Computed values

Pt (space group Fm-3m), bromine interstitial defect, at 1 bar Br2, assuming no compound formation | r2SCAN+rVV10 on rescaled r2SCAN geometries (remark: not checked against measurements; run without spin, though r2SCAN would give the crystal moments; the small cell strains the interstitial, raising its energy) | base-10 logarithm of the solid solubility of bromine at 100 °C in atoms per matrix atom: -96.9 | base-10 logarithm of the solid solubility of bromine at 400 °C in atoms per matrix atom: -56.0 | base-10 logarithm of the solid solubility of bromine at 800 °C in atoms per matrix atom: -36.9
ZrSi2 (space group Cmcm), Pd migration by the vacancy mechanism, on Si's site, paired with a vacancy of Si, axes c < a < b | RPBE on r2SCAN geometries (remark: not checked against measurements; activation energies built on it missed their lab check) | in-plane migration barrier, (010) plane: 1.26 eV | upper limit on the migration energy for diffusion in all three dimensions: 2.19 eV | highest saddle-point energy for solute jumps, relative to the most stable solute–vacancy pair: 1.26 eV